## GaAl2Sb3 (Imm2), (010) surface, 19.6 Å film
r2SCAN results
remark: doubtful: it includes the strain energy of another functional's geometry
surface formation energy: 0.68 J/m2

## Na$_{3}$Cl$_{2}$Br (P-6m2), (11-20)-oriented surface, film thickness 6.0 Å
PBE results
surface formation energy: 0.25 J/m2

## AlGaMn$_{2}$ (Pmmm), (110)-oriented surface, film thickness 10.9 Å
PBE results
surface formation energy: 1.51 J/m2

## KO3Br (R3m), (11-20) surface, 17.8 Å film
r2SCAN results
surface formation energy: 0.20 J/m2

## AlGaSb$_{2}$ (R3m), (11-20)-oriented surface, film thickness 13.2 Å
r2SCAN results
remark: doubtful: it includes the strain energy of another functional's geometry
surface formation energy: 0.61 J/m2

## Al$_{3}$AsSb$_{2}$ (Imm2), (010)-oriented surface, film thickness 19.0 Å
LDA results
surface formation energy: 0.71 J/m2

## bcc elemental iron, (110)-oriented surface, film thickness 8.0 Å
PW91 results
surface formation energy: 2.48 J/m2
lab value: Fe (Im-3m): mean surface energy = 2 J/m² (rounded value)

## NiCuAl2 (P4/mmm), (110) surface, 8.3 Å film
optB86b-vdW results
remark: doubtful: it includes the strain energy of another functional's geometry
surface formation energy: 1.54 J/m2

## PbZnPdRu (P4mm), (110)-oriented surface, film thickness 4.6 Å
rev-vdW-DF2 results
remark: doubtful: it includes the strain energy of another functional's geometry
surface formation energy: 0.70 J/m2

## Zn$_{2}$SSe (R3m), (11-20)-oriented surface, film thickness 4.0 Å
rev-vdW-DF2 results
remark: doubtful: it includes the strain energy of another functional's geometry
surface formation energy: 0.43 J/m2

## wurtzite gallium monoarsenide (P6$_{3}$mc), (10-10)-oriented surface, film thickness 10.5 Å
bond-order (force field) results
surface formation energy: 0.94 J/m2
lab value: GaAs (zinc-blende, F-43m): surface energy = 0.86 J/m² ((110) face)

## rock-salt thallium monoiodide, (001)-oriented surface, film thickness 10.7 Å
LDA results
remark: doubtful: it includes the strain energy of another functional's geometry
surface formation energy: 0.14 J/m2

## YCN (C2/m), (010)-oriented surface, film thickness 7.4 Å
r2SCAN results
surface formation energy: 1.30 J/m2

## CrTiSb$_{2}$ (P-3m1), (10-10)-oriented surface, film thickness 10.5 Å
PET-OMat-S (machine-learned potential) results
surface formation energy: 0.93 J/m2

## Pt2Mo-type Ni$_{2}$V, (001)-oriented surface, film thickness 7.5 Å
MACE-MPA-0 (machine-learned potential) results
surface formation energy: 2.60 J/m2

## Nb$_{2}$AsP (Imm2), (010)-oriented surface, film thickness 6.8 Å
CHGNet 0.3.0 (machine-learned potential) results
surface formation energy: 1.41 J/m2

## Hf5CN4 (I4/m), (001) surface, 9.1 Å film
PBE results
surface formation energy: 1.54 J/m2

## NiHfSi$_{4}$ (R-3m), (11-20)-oriented surface, film thickness 7.3 Å
PET-OMAD-S (machine-learned potential) results
surface formation energy: 1.60 J/m2

## dimanganese phosphide (Mn$_{2}$P) (P-62m), (10-10)-oriented surface, film thickness 10.4 Å
PBEsol results
surface formation energy: 2.38 J/m2

## GaRu$_{2}$P (P2$_{1}$), (100)-oriented surface, film thickness 14.1 Å
PBE results
remark: doubtful: it includes the strain energy of another functional's geometry
surface formation energy: 1.92 J/m2

## 2H-CuScO2 (P63/mmc), (11-20) surface, 6.4 Å film
PBEsol results
surface formation energy: 1.06 J/m2

## PdPb2 (I4/mcm), (101) surface, 11.3 Å film
PBE results
surface formation energy: 0.48 J/m2

## YAuPb (F-43m), (110) surface, 7.1 Å film
r2SCAN results
remark: doubtful: it includes the strain energy of another functional's geometry
surface formation energy: 1.14 J/m2

## Zn$_{3}$MgS$_{2}$Se$_{2}$ (P3m1), (11-20)-oriented surface, film thickness 10.0 Å
PBE results
surface formation energy: 0.31 J/m2